Calculated properties

CuAu-ordered GaAlAs2 [P-4m2], temperature: 100
functional: HSE06
HSE06 BTE lattice thermal conductivity κ$_{L}$ in the best-conducting direction at 100 K: 197.35 W m⁻¹ K⁻¹
average isotopically pure lattice thermal conductivity at 100 K (BTE, HSE06): 207.18 W m⁻¹ K⁻¹
four-phonon scattering fraction for heat-carrying phonons at 100 K (BTE, HSE06): 2.2 %
MFP below which phonons contribute 50% of κ$_{lat}$ at 100 K (HSE06, BTE): 1808.7 nm
aa component of the lattice thermal conductivity tensor at 100 K (phonon Boltzmann equation, DFT-HSE06): 197.35 W m⁻¹ K⁻¹
lattice thermal conductivity κ$_{b}$ at 100 K from HSE06 BTE calculations: 197.35 W m⁻¹ K⁻¹

Nb$_{3}$N$_{2}$ [Immm, orthorhombic], temperature: 100
functional: HSE06
remark: without scattering by electrons; metallic, and in good metals electrons carry most of the heat; the lattice part leaves out scattering by electrons, so may be too high
HSE06 BTE lattice thermal conductivity κ$_{L}$ in the best-conducting direction at 100 K: 100.29 W m⁻¹ K⁻¹
average isotopically pure lattice thermal conductivity at 100 K (BTE, HSE06): 90.70 W m⁻¹ K⁻¹
aa component of the lattice thermal conductivity tensor at 100 K (phonon Boltzmann equation, DFT-HSE06): 100.29 W m⁻¹ K⁻¹
lattice thermal conductivity κ$_{b}$ at 100 K from HSE06 BTE calculations: 71.59 W m⁻¹ K⁻¹
component of the lattice thermal conductivity tensor along c at 100 K (DFT-HSE06, BTE): 99.41 W m⁻¹ K⁻¹